First-principles data

Formula & System & Functional & Remark & Bader charge of the In atom [e] & Total Bader charge of the ligands [e] & Distance the In atom is displaced outwards [Å] & Shortest bond length between the In atom and the surface [Å] & no. of In-surface bonds left \\
\hline
bare bixbyite In2O3(111) & top In atom (originally bonded to 5 O) carrying 1 SCH3 (the surface has 1 H on its O atoms), 1.78 nm² cell & r²SCAN+rVV10 & a state may be metastable & 1.82 & -0.50 & 0.20 & 2.14 & 5 \\